Interstitial H in RbLi2PTe4 (I-42m) was studied in a hydrogen-like model (on r2SCAN+rVV10's band mass) (remark: a hydrogen-like estimate), where its Hi donor transition level below the CBM, calculated with DD-RSH-CAM equals 0.09 eV and its DD-RSH-CAM energy separation between the deepest defect level and the nearer of the VBM and CBM equals 0.09 eV.